Crystal & Space group & System & Method & Remark & Net magnetic moment [μB per atom] \\
\hline
CaCu3SiGe3O12 & R-3 & - & DFT (LDA) & - & 0.15 \\
NiCoRhIr(11-20) surface & #160 & slab thickness = 6.6 Å & DFT (r2SCAN) & - & 0.99 \\
MoKRbCl4Br2 & #5 & - & WC & - & 0.22 \\
RhLaBa2O6(110) surface & #225 & slab thickness = 9.0 Å & hybrid DFT (HSE06) & - & 0.20 \\
Mg2NiO3 & P-3m1 & - & DFT (PBEsol) & - & 0.33 \\
AlCoFe4 & #123 & - & BEEF-vdW & - & 1.82 \\
Al4Ni2Co3Ru3(100) surface & #10 & slab thickness = 18.2 Å & DFT (PBEsol) & - & 0.21 \\
MnCoCa3O6 & #167 & - & DFT (PBEsol) & - & 0.55 \\
Mn2Li14O9 & #147 & - & HSE12s & - & 0.40 \\
Co5Cr & - & (100)-oriented film, around 7 Å thick, {110} surface in the parent cubic setting, substitutional Rh on the outermost Co sites & DFT (PBEsol) & doubtful & 0.56 \\
U2N3 & P-3m1 & - & PBEsol+SOC & - & 0.50 \\
Co2Ti3 & #123 & - & DFT (r2SCAN) & doubtful: two programs disagree under PBEsol & 0.31 \\
MnCs2Br6 & - & (111)-oriented film, slab thickness of about 12 Å, surface indexed in the ordered cell & LDA+U & - & 0.33 \\
AuUCsSe3(110) surface & #63 & slab thickness = 8.0 Å & DFT (PBEsol) & - & 0.33 \\
FeLa(11-20) surface & #166 & slab thickness = 5.9 Å & DFT (r2SCAN) & - & 0.89 \\
Fe3Ta2La(110) surface & #123 & slab thickness = 6.4 Å & r2SCAN+rVV10 & - & 0.67 \\
IrCo5V4Ti2 & #44 & - & DFT (PBEsol) & - & 0.75 \\
YbPdZn & - & (001) film, about 8 Å thick, with Ce for the outermost Yb & LDA+SOC & 4f moments left out & 0.16 \\
perovskite VGdO3(100) surface & - & slab thickness = 8.4 Å & rVV10+U+SOC & not the ground state & 1.66 \\
MnSr2TeO6(100) surface & #87 & slab thickness = 8.4 Å & r2SCAN+rVV10 & not the ground state & 0.37 \\
VHf3S4Se4 & #6 & nanosheet, 2-layer-thick film & rVV10 & - & 0.09 \\
PrTeCl(100) surface & #129 & slab thickness = 4.4 Å & PBEsol+U & - & 0.67 \\
Ti2WO6(10-10) surface & #162 & slab thickness = 4.3 Å & hybrid DFT (HSE06) & - & 0.22 \\
CrP4 & - & (001)-oriented film, with a thickness of about 11 Å & DFT (r2SCAN) & doubtful & 0.14 \\
Fe4Pt5 & I4/mmm & (110) surface, 5.7 Å film & DFT (r2SCAN) & - & 1.70 \\
CoNi & P-6m2 & (11-20) surface, 6.1 Å film & BEEF-vdW & - & 1.25 \\
USb & Fm-3m & - & DFT (r2SCAN) & - & 1.45 \\
FeSrO2Cl(010) surface & #12 & slab thickness = 7.8 Å & DFT (r2SCAN) & not the ground state & 1.00 \\
GaCoRuTa(110) surface & #216 & slab thickness = 8.5 Å & DFT (PBEsol) & - & 0.00 \\
MnCaSb2 & #129 & - & HISS & not the ground state & 1.16 \\
VZr2S4Te2 & #8 & nanosheet, 2-layer-thick film & DFT (r2SCAN) & - & 0.16 \\
Co8Mo & #139 & - & DFT (r2SCAN) & - & 1.47 \\